Relaxed structures from a DFT study of randomly placed Ti atoms on Al sites in RuAl (Pm-3m); 2.8 per 100 lattice sites, or 6% of the Al sites

They can include metastable forms, forms that only their symmetry keeps from distorting, and reference structures, such as a clean host or a free molecule. Many lattices were held, and may come from another functional. Learned potentials proposed many of the starting structures, and made any amorphous part.

A periodic cell (100 Al, 106 Ru and 6 Ti atoms), relaxed in PBEsol with the lattice free:
212
Lattice="-0.0026 -11.9277 5.9664 2.9767 -5.9646 -11.9355 14.9041 2.987 2.9867" pbc="T T T"
Ru 2.975 -5.963 -11.931
Al 4.463 -7.455 -10.441
Ru 2.962 -8.959 -8.965
Ru 5.966 -8.961 -8.957
Ru 2.962 -5.953 -8.961
Ru 5.972 -5.952 -8.96
Ru 8.924 -5.975 -8.962
Ru 11.938 -5.97 -8.967
Al 4.453 -13.43 -7.471
Al 4.451 -10.439 -7.471
Al 7.454 -10.449 -7.46
Ti 4.465 -7.457 -7.48
Al 7.438 -7.455 -7.457
Al 13.415 -7.46 -7.46
Al 10.44 -7.441 -7.472
Al 4.46 -4.469 -7.476
Al 7.461 -4.459 -7.467
Ti 10.441 -4.462 -7.466
Al 13.411 -4.471 -7.458
Al 16.383 -4.468 -7.462
Ru 2.972 -14.911 -5.972
Ru 5.955 -14.906 -5.974
Ru 2.977 -11.927 -5.969
Ru 5.936 -11.937 -5.986
Ru 8.954 -11.946 -5.984
Ru 11.918 -11.927 -5.971
Ru 2.968 -8.954 -5.957
Ru 5.959 -8.963 -5.967
Ru 8.948 -8.942 -5.978
Ru 11.913 -8.941 -5.97
Ru 14.901 -8.946 -5.967
Ru 2.978 -5.963 -5.968
Ru 8.94 -5.959 -5.969
Ru 11.93 -5.975 -5.958
Ru 14.9 -5.966 -5.968
Ru 5.955 -5.931 -5.97
Ru 2.982 -2.977 -5.98
Ru 5.958 -2.989 -5.966
Ru 8.929 -2.971 -5.955
Ru 11.94 -2.972 -5.956
Ru 14.901 -2.978 -5.963
Al 4.464 -16.394 -4.482
Al 7.444 -16.39 -4.484
Al 4.458 -13.424 -4.478
Al 7.43 -13.406 -4.478
Al 10.437 -13.413 -4.475
Al 13.422 -13.397 -4.476
Ti 7.458 -10.478 -4.466
Al 4.464 -10.443 -4.47
Al 10.432 -10.441 -4.474
Al 13.408 -10.432 -4.476
Al 16.391 -10.431 -4.477
Al 4.47 -7.454 -4.48
Al 10.43 -7.454 -4.469
Al 13.418 -7.462 -4.465
Al 16.385 -7.456 -4.473
Ti 7.443 -7.429 -4.461
Ti 1.476 -4.465 -4.464
Al 4.457 -4.462 -4.467
Al 7.453 -4.46 -4.458
Al 10.437 -4.465 -4.479
Al 13.41 -4.482 -4.477
Al 16.393 -4.475 -4.479
Al 10.443 -1.493 -4.476
Al 13.417 -1.48 -4.469
Al 16.382 -1.482 -4.469
Ru 2.97 -14.913 -2.984
Ru 5.956 -14.906 -2.986
Ru 8.926 -14.89 -3
Ru 11.935 -14.898 -2.995
Ru 14.894 -14.902 -2.982
Ru 2.977 -11.929 -2.983
Ru 5.942 -11.937 -2.971
Ru 8.953 -11.945 -2.968
Ru 11.919 -11.927 -2.982
Ru 14.901 -11.917 -2.986
Ru 2.98 -8.942 -2.986
Ru 5.947 -8.943 -2.974
Ru 8.951 -8.943 -2.97
Ru 11.915 -8.943 -2.982
Ru 14.902 -8.946 -2.981
Ru 2.989 -5.973 -2.972
Ru 11.918 -5.959 -2.984
Ru 14.904 -5.959 -2.98
Ru 5.943 -5.947 -2.969
Ru 8.956 -5.944 -2.971
Ru 2.986 -2.968 -2.97
Ru 5.956 -2.974 -2.978
Ru 8.944 -2.974 -2.98
Ru 11.928 -2.98 -2.986
Ru 14.892 -2.99 -2.991
Al 4.463 -13.419 -1.49
Al 7.442 -13.419 -1.484
Al 10.439 -13.431 -1.481
Al 13.416 -13.409 -1.491
Al 16.378 -13.405 -1.5
Al 1.485 -10.438 -1.492
Al 4.455 -10.441 -1.48
Al 7.45 -10.44 -1.49
Al 10.438 -10.441 -1.481
Al 13.408 -10.435 -1.491
Al 16.39 -10.432 -1.488
Al 1.487 -7.461 -1.488
Al 4.463 -7.457 -1.471
Al 13.411 -7.451 -1.491
Al 16.383 -7.46 -1.479
Al 7.45 -7.448 -1.488
Al 10.44 -7.444 -1.483
Al 1.483 -4.47 -1.494
Al 4.464 -4.461 -1.477
Al 7.451 -4.465 -1.484
Al 10.443 -4.459 -1.48
Al 13.409 -4.474 -1.491
Al 16.385 -4.463 -1.483
Al 1.487 -1.484 -1.484
Al 4.47 -1.485 -1.48
Al 7.452 -1.483 -1.486
Al 10.44 -1.493 -1.49
Al 13.415 -1.485 -1.49
Ru 2.971 -11.931 0.002
Ru 5.956 -11.922 0.003
Ru 8.938 -11.929 0.002
Ru 11.923 -11.929 0.002
Ru 14.898 -11.921 0.003
Ru 2.974 -8.947 0.002
Ru 5.961 -8.946 0
Ru 8.94 -8.944 -0.003
Ru 11.918 -8.94 -0.003
Ru 14.896 -8.943 0.002
Ru 2.971 -5.959 -0.003
Ru 5.962 -5.963 -0.003
Ru 8.943 -5.958 -0.001
Ru 11.924 -5.957 0.003
Ru 14.9 -5.959 0.002
Ru 2.974 -2.984 0.002
Ru 5.961 -2.977 0.002
Ru 8.943 -2.975 0.002
Ru 11.931 -2.979 0.005
Ru 14.886 -2.988 0.017
Ru 2.983 0.002 0.004
Ru 5.951 -0.006 0.015
Ru 8.957 -0.009 0.016
Ru 11.925 0.004 0
Ru 14.888 0.018 0.015
Al 1.484 -13.422 1.492
Al 4.462 -13.424 1.483
Al 7.438 -13.412 1.494
Al 1.485 -10.438 1.489
Al 4.46 -10.437 1.487
Al 7.451 -10.436 1.496
Al 10.435 -10.436 1.484
Al 13.401 -10.423 1.484
Al 16.387 -10.427 1.488
Al 1.485 -7.453 1.489
Al 13.411 -7.451 1.493
Al 4.46 -7.445 1.483
Al 7.453 -7.45 1.483
Al 10.439 -7.444 1.48
Al 1.484 -4.479 1.488
Al 4.478 -4.482 1.485
Al 7.451 -4.47 1.492
Al 10.432 -4.47 1.493
Al 13.408 -4.481 1.504
Al 4.461 -1.506 1.488
Al 7.454 -1.498 1.495
Al 10.45 -1.504 1.493
Al 13.407 -1.486 1.502
Al 10.445 1.496 1.492
Al 13.403 1.505 1.505
Ru 2.977 -11.93 2.982
Ru 5.944 -11.935 2.975
Ru 8.953 -11.936 2.975
Ru 11.921 -11.921 2.986
Ru 14.886 -11.907 2.975
Ru 2.976 -8.947 2.981
Ru 5.949 -8.932 2.971
Ru 8.956 -8.933 2.97
Ru 11.917 -8.941 2.983
Ru 14.899 -8.945 2.985
Ru 2.973 -5.96 2.984
Ru 5.964 -5.97 2.987
Ru 8.945 -5.968 2.981
Ru 11.92 -5.962 2.987
Ru 14.9 -5.962 2.989
Ru 5.958 -2.98 2.992
Ru 8.944 -2.978 2.986
Ru 11.924 -2.986 2.985
Ru 14.9 -2.98 2.981
Ru 11.92 0.002 2.987
Ru 14.901 0.006 2.987
Al 1.485 -10.441 4.476
Al 4.472 -10.433 4.474
Ti 7.45 -10.435 4.469
Al 10.426 -10.434 4.477
Al 13.405 -10.424 4.478
Al 4.461 -7.452 4.465
Al 7.463 -7.468 4.465
Al 13.411 -7.455 4.476
Al 10.438 -7.448 4.476
Al 7.462 -4.477 4.464
Al 10.43 -4.471 4.476
Al 13.411 -4.47 4.476
Al 13.404 -1.496 4.468
Ru 5.951 -8.927 5.975
Ru 8.957 -8.93 5.979
Ru 11.917 -8.94 5.967
Ru 14.902 -8.945 5.967
Ru 11.925 -5.958 5.966
Ru 14.899 -5.964 5.965
Ru 14.898 -2.978 5.966
Al 7.453 -10.432 7.458
Al 13.411 -7.452 7.46

A periodic cell (100 Al, 106 Ru and 6 Ti atoms), relaxed in PBEsol with the lattice free:
212
Lattice="-2.9834 5.9699 -11.9258 2.98 -11.9379 -5.9613 -14.9049 -2.9843 -0.0027" pbc="T T T"
Al -13.421 -7.462 -16.398
Al -10.443 -7.463 -16.404
Al -7.455 -7.461 -16.393
Al -4.473 -7.468 -16.402
Al -7.458 -4.468 -16.405
Al -4.463 -4.467 -16.407
Ti -1.492 -4.476 -16.396
Ru -11.924 -8.955 -14.911
Ru -8.962 -8.968 -14.923
Ru -14.893 -5.952 -14.9
Ru -11.923 -5.964 -14.912
Ru -8.962 -5.953 -14.924
Ru -5.951 -5.957 -14.918
Ru -2.998 -5.982 -14.891
Ru 0.01 -5.98 -14.892
Ru -14.906 -2.985 -14.91
Ru -11.929 -2.979 -14.909
Ru -8.947 -2.979 -14.91
Ru -5.966 -2.98 -14.911
Ru -2.994 -2.969 -14.897
Al -10.442 -10.455 -13.418
Al -13.405 -10.447 -13.415
Al -13.401 -7.451 -13.425
Al -10.432 -7.461 -13.42
Ti -7.464 -7.462 -13.425
Al -4.491 -7.47 -13.408
Al -1.485 -7.469 -13.411
Al -13.408 -4.466 -13.41
Al -10.441 -4.467 -13.418
Al -7.465 -4.47 -13.429
Al -4.481 -4.461 -13.424
Al -1.487 -4.467 -13.431
Al -16.4 -1.494 -13.42
Al -13.417 -1.494 -13.417
Al -10.436 -1.492 -13.415
Al -7.457 -1.492 -13.416
Al -4.481 -1.488 -13.408
Al -1.492 -1.487 -13.412
Al -7.456 1.493 -13.416
Al -4.471 1.492 -13.416
Ru -11.922 -8.955 -11.926
Ru -8.958 -8.965 -11.916
Ru -5.969 -8.987 -11.927
Ru -2.985 -8.967 -11.932
Ru 0.019 -8.969 -11.938
Ru -14.906 -5.971 -11.934
Ru -11.923 -5.968 -11.931
Ru -8.956 -5.958 -11.92
Ru -2.984 -5.959 -11.939
Ru 0.013 -5.952 -11.943
Ru -5.968 -5.941 -11.93
Ru -14.908 -2.982 -11.924
Ru -11.928 -2.979 -11.924
Ru -8.947 -2.984 -11.926
Ru -5.968 -2.987 -11.922
Ru -2.983 -2.991 -11.931
Ru -14.907 -0.003 -11.931
Ru -11.93 0 -11.929
Ru -8.943 -0.001 -11.927
Ru -5.963 0 -11.924
Ru -2.982 0 -11.926
Ru -14.911 2.986 -11.932
Ru -11.928 2.99 -11.929
Ru -8.944 2.989 -11.929
Ru -5.961 2.989 -11.931
Ru -2.981 2.991 -11.932
Al -13.428 1.49 -10.453
Al -10.437 1.503 -10.461
Al -4.47 -10.45 -10.418
Al -13.419 -10.436 -10.427
Al -10.442 -10.45 -10.42
Al -7.463 -10.44 -10.413
Al -13.409 -7.453 -10.438
Al -10.444 -7.458 -10.432
Al -7.457 -7.459 -10.439
Ti -4.505 -7.464 -10.429
Ti -1.456 -7.459 -10.437
Al -13.416 -4.482 -10.443
Al -10.444 -4.482 -10.442
Al -7.462 -4.471 -10.435
Al -4.463 -4.475 -10.436
Al -1.486 -4.475 -10.434
Al -13.417 -1.491 -10.433
Al -10.436 -1.489 -10.446
Al -7.458 -1.493 -10.43
Al -4.468 -1.496 -10.44
Al -1.5 -1.505 -10.446
Al -16.399 1.495 -10.447
Al -7.446 1.492 -10.449
Al -4.463 1.502 -10.444
Al -1.497 1.494 -10.442
Al -4.472 4.48 -10.435
Ru -14.918 -2.999 -8.96
Ru -11.916 -2.994 -8.957
Ru -8.962 -2.993 -8.954
Ru -5.953 -2.998 -8.954
Ru -14.917 0.011 -8.962
Ru -11.917 0.013 -8.962
Ru -8.962 0.016 -8.962
Ru -5.95 0.01 -8.959
Ru -8.935 2.97 -8.957
Ru -11.931 -11.942 -8.942
Ru -8.948 -11.94 -8.944
Ru -5.964 -11.937 -8.942
Ru -5.975 -8.965 -8.926
Ru -2.981 -8.962 -8.933
Ru 0.017 -8.966 -8.921
Ru -11.928 -8.948 -8.944
Ru -8.944 -8.945 -8.943
Ru -11.928 -5.963 -8.944
Ru -8.943 -5.967 -8.946
Ru -2.983 -5.956 -8.935
Ru -5.978 -5.949 -8.931
Ru 0.014 -5.949 -8.927
Ru -2.983 -2.989 -8.941
Ru -0.001 -2.983 -8.941
Ru -2.98 -0.004 -8.948
Ru -5.965 2.985 -8.941
Ru -2.977 2.989 -8.944
Al -10.43 -13.431 -7.459
Al -13.406 -10.438 -7.453
Al -10.43 -10.437 -7.462
Al -10.437 -7.454 -7.453
Al -4.478 -7.459 -7.453
Al -1.495 -7.451 -7.462
Al -13.415 -4.471 -7.455
Al -10.436 -4.485 -7.453
Ti -13.42 -1.492 -7.455
Al -10.436 -1.489 -7.454
Ti -7.45 -1.489 -7.452
Al -4.476 -1.492 -7.452
Al -1.495 -1.5 -7.452
Al -10.448 1.497 -7.466
Al -7.455 1.473 -7.465
Al -4.463 1.488 -7.465
Al -1.479 1.481 -7.464
Al -7.465 -10.455 -7.443
Al -4.476 -10.457 -7.441
Al -1.49 -10.456 -7.447
Al 1.5 -10.457 -7.438
Al -7.46 -7.458 -7.446
Al -13.404 -7.45 -7.443
Al -7.466 -4.461 -7.443
Al -4.474 -4.47 -7.442
Al -1.487 -4.465 -7.441
Ru -0.008 -11.954 -5.973
Ru -11.91 -11.928 -5.973
Ru -8.952 -11.94 -5.96
Ru -5.964 -11.942 -5.955
Ru -2.98 -11.94 -5.958
Ru -11.925 -8.952 -5.962
Ru -2.978 -8.95 -5.97
Ru -8.948 -8.949 -5.964
Ru -5.965 -8.95 -5.967
Ru -0.009 -8.94 -5.978
Ru -11.924 -5.963 -5.959
Ru -8.944 -5.968 -5.96
Ru -5.964 -5.965 -5.964
Ru -2.981 -5.97 -5.966
Ru 0.002 -5.971 -5.963
Ru -14.916 -2.998 -5.955
Ru -11.91 -2.998 -5.951
Ru -2.985 -2.985 -5.959
Ru 0.002 -2.979 -5.957
Ru -14.918 0.008 -5.953
Ru -11.914 0.013 -5.954
Ru -8.959 0.019 -5.951
Ru -5.951 0.016 -5.952
Ru -2.98 0.002 -5.963
Ru -8.962 -2.994 -5.948
Ru -5.953 -2.995 -5.945
Al -10.429 -10.438 -4.474
Al -7.464 -10.434 -4.483
Al -13.415 -7.461 -4.473
Al -10.434 -7.461 -4.473
Al -7.454 -7.459 -4.474
Al -4.472 -7.461 -4.475
Al -1.495 -7.457 -4.474
Al 1.492 -7.465 -4.472
Al -13.414 -4.48 -4.466
Al -10.433 -4.491 -4.453
Al -7.456 -4.483 -4.466
Al -4.464 -4.487 -4.464
Al -1.49 -4.479 -4.471
Al -13.415 -1.494 -4.478
Al -10.437 -1.488 -4.461
Al -7.456 -1.488 -4.478
Al -4.466 -1.491 -4.466
Al -1.5 -1.499 -4.461
Al -4.456 1.499 -4.462
Al -1.489 1.484 -4.466
Ru -11.924 -5.976 -2.983
Ru -8.942 -5.973 -2.978
Ru -5.962 -5.972 -2.98
Ru -2.98 -5.973 -2.978
Ru 0 -5.973 -2.981
Ru -14.902 -2.986 -2.984
Ru -11.926 -2.985 -2.984
Ru -8.939 -2.985 -2.984
Ru -5.967 -2.988 -2.989
Ru -2.982 -2.99 -2.981
Ru 0 -2.988 -2.983
Ru -5.961 0.001 -2.984
Ru -2.979 0 -2.977
Al -13.405 -4.487 -1.504
Al -10.434 -4.477 -1.494
Al -7.453 -4.477 -1.49
Al -10.437 -1.491 -1.493
Al -7.454 -1.49 -1.493
Al -4.479 -1.501 -1.499
Al -1.488 -1.498 -1.497
Ru -14.89 -2.999 -0.017

A periodic cell (100 Al, 106 Ru and 6 Ti atoms), relaxed in PBEsol with the lattice free:
212
Lattice="-0.0004 -5.963 11.9187 -8.9458 8.9525 5.9637 -11.9328 -8.9555 -2.9848" pbc="T T T"
Al -13.423 -7.462 -1.492
Al -10.453 -7.47 -1.486
Ru -11.938 -8.956 0.001
Ru -14.919 -5.969 -0.003
Ru -11.933 -5.971 0.001
Ru -8.955 -5.982 0.008
Ru -8.957 -2.973 0.012
Ru -5.951 -2.973 0.011
Al -13.427 -7.456 1.479
Al -10.442 -7.462 1.487
Al -16.407 -4.476 1.486
Al -13.426 -4.476 1.488
Al -10.445 -4.476 1.495
Al -7.456 -4.475 1.485
Al -4.466 -4.477 1.495
Al -13.419 -1.498 1.489
Al -10.449 -1.481 1.496
Al -7.456 -1.487 1.497
Al -4.462 -1.484 1.5
Al -1.489 -1.49 1.491
Al -4.472 1.493 1.492
Ru -8.953 -8.954 2.976
Ru -11.93 -8.943 2.964
Ru -14.921 -5.974 2.976
Ru -11.937 -5.973 2.977
Ru -8.946 -5.968 2.974
Ru -5.967 -5.971 2.973
Ru -17.9 -2.981 2.975
Ru -14.918 -2.98 2.977
Ru -11.934 -2.98 2.979
Ru -8.947 -2.978 2.975
Ru -5.964 -2.981 2.972
Ru -2.978 -2.98 2.978
Ru -17.907 -0.015 2.992
Ru -14.903 -0.011 2.988
Ru -11.934 0.004 2.986
Ru -8.948 0.002 2.984
Ru -5.964 0.002 2.978
Ru -2.98 0.002 2.985
Ru -8.945 2.986 2.98
Ru -5.967 2.988 2.981
Al -10.455 -10.452 4.441
Al -10.44 -4.465 4.443
Al -4.475 -4.475 4.448
Ti -13.43 -10.451 4.46
Al -13.427 -7.465 4.471
Al -10.437 -7.454 4.454
Al -7.46 -7.462 4.472
Al -16.416 -4.468 4.457
Al -13.433 -4.478 4.451
Al -7.448 -4.478 4.452
Al -19.398 -1.503 4.48
Al -16.405 -1.5 4.476
Al -13.42 -1.5 4.475
Al -10.438 -1.49 4.474
Al -7.45 -1.491 4.463
Al -4.479 -1.491 4.463
Al -1.494 -1.492 4.474
Al -16.402 1.495 4.465
Al -13.42 1.496 4.469
Al -10.438 1.498 4.466
Al -7.449 1.502 4.462
Al -4.484 1.502 4.462
Al -13.407 4.476 4.49
Al -10.437 4.475 4.472
Al -7.458 4.479 4.471
Ru -8.967 -8.964 5.945
Ru -14.929 -5.959 5.944
Ru -11.922 -5.951 5.941
Ru -5.954 -5.953 5.947
Ru -8.96 -5.948 5.944
Ru -11.941 -2.999 5.948
Ru -8.933 -2.998 5.946
Ru -2.996 -2.994 5.944
Ru -8.934 0.014 5.948
Ru -2.996 0.014 5.948
Ru -11.922 -11.949 5.963
Ru -14.944 -8.952 5.953
Ru -11.908 -8.951 5.952
Ru -17.897 -2.986 5.957
Ru -14.911 -2.988 5.957
Ru -5.968 -2.985 5.957
Ru -17.893 0.001 5.954
Ru -14.91 0.002 5.957
Ru -11.938 0.012 5.95
Ru -5.966 0 5.959
Ru -14.899 2.973 5.974
Ru -11.925 2.98 5.965
Ru -8.946 2.984 5.962
Ru -5.967 2.99 5.958
Ru -11.924 5.969 5.969
Ru -8.947 5.966 5.963
Ru -8.945 8.95 5.965
Al -13.422 -10.439 7.439
Al -10.447 -10.449 7.445
Ti -13.43 -7.455 7.449
Al -10.44 -7.442 7.445
Ti -7.452 -7.448 7.441
Al -4.469 -7.449 7.438
Al -16.409 -4.471 7.447
Al -13.429 -4.486 7.449
Al -10.438 -4.463 7.449
Al -4.474 -4.473 7.448
Al -1.492 -4.471 7.447
Al -19.385 -1.494 7.442
Al -16.405 -1.494 7.45
Al -13.416 -1.493 7.449
Al -7.46 -1.49 7.449
Al -4.479 -1.501 7.44
Al -7.447 1.498 7.45
Al -4.485 1.498 7.444
Al -16.411 -7.454 7.456
Al -7.45 -4.484 7.45
Ti -10.433 -1.493 7.45
Al -16.403 1.483 7.457
Al -13.416 1.486 7.46
Al -10.434 1.488 7.451
Al -10.436 4.475 7.455
Al -7.456 4.477 7.454
Ru -11.93 -11.935 8.934
Ru -8.976 -11.938 8.94
Ru -14.926 -8.964 8.945
Ru -11.916 -8.965 8.944
Ru -8.978 -8.95 8.941
Ru -5.936 -8.95 8.94
Ru -17.893 -5.967 8.943
Ru -5.954 -5.96 8.95
Ru -2.984 -5.961 8.938
Ru -11.919 -5.95 8.948
Ru -17.899 -2.988 8.937
Ru -14.911 -2.988 8.941
Ru -11.939 -2.999 8.946
Ru -5.966 -2.985 8.939
Ru -14.908 -0.001 8.941
Ru -11.935 0.012 8.949
Ru -5.963 0.003 8.939
Ru -11.926 2.981 8.94
Ru -8.944 2.98 8.939
Ru -5.958 2.985 8.939
Ru -8.95 5.967 8.945
Ru -14.93 -5.957 8.952
Ru -8.957 -5.952 8.95
Ru -8.932 -2.997 8.951
Ru -2.995 -2.992 8.952
Ru -8.933 0.014 8.952
Al -13.424 -10.446 10.433
Ti -7.457 -10.439 10.434
Al -16.412 -7.465 10.427
Al -13.414 -7.467 10.413
Al -10.444 -7.45 10.439
Al -7.456 -7.462 10.423
Al -4.462 -7.453 10.435
Al -19.391 -4.481 10.422
Al -16.415 -4.466 10.442
Al -13.425 -4.479 10.437
Al -7.446 -4.476 10.446
Al -4.473 -4.473 10.448
Al -1.492 -4.478 10.435
Al -16.404 -1.492 10.417
Al -13.41 -1.491 10.419
Al -10.436 -1.491 10.426
Al -7.449 -1.49 10.436
Al -4.484 -1.494 10.435
Al -13.422 1.5 10.434
Al -10.437 1.5 10.435
Al -7.447 1.502 10.439
Al -10.438 4.47 10.425
Al -7.446 4.467 10.423
Al -10.444 -10.45 10.451
Al -10.437 -4.464 10.451
Ru -14.917 -8.947 11.913
Ru -11.932 -8.947 11.919
Ru -17.91 -5.982 11.906
Ru -14.906 -5.981 11.905
Ru -11.934 -5.967 11.917
Ru -8.944 -5.968 11.92
Ru -5.962 -5.971 11.921
Ru -2.982 -5.962 11.921
Ru -17.915 -2.971 11.911
Ru -14.904 -2.969 11.91
Ru -11.929 -2.979 11.918
Ru -8.944 -2.978 11.922
Ru -5.965 -2.979 11.925
Ru -2.979 -2.974 11.919
Ru -14.901 -0.009 11.911
Ru -11.926 0.003 11.917
Ru -8.949 0.003 11.917
Ru -5.964 0.003 11.922
Ru -11.93 2.994 11.921
Ru -8.947 2.988 11.92
Ru -8.938 5.956 11.904
Al -16.407 -7.456 13.405
Al -19.387 -4.493 13.408
Ti -16.406 -4.484 13.404
Al -13.419 -4.479 13.398
Al -10.438 -4.47 13.409
Al -7.456 -4.471 13.409
Al -16.407 -1.488 13.414
Al -13.407 -1.488 13.403
Al -10.44 -1.488 13.41
Al -7.457 -1.485 13.408
Al -4.481 -1.493 13.417
Al -10.438 1.495 13.409
Al -7.465 1.488 13.403
Ru -14.887 -2.977 14.9
Ru -11.934 -2.98 14.9
Ru -11.932 0.004 14.902
Ru -8.948 0.003 14.901
Ru -5.967 0.007 14.904
Ru -8.947 2.987 14.899
Al -10.439 1.498 16.391
Al -7.464 1.492 16.391
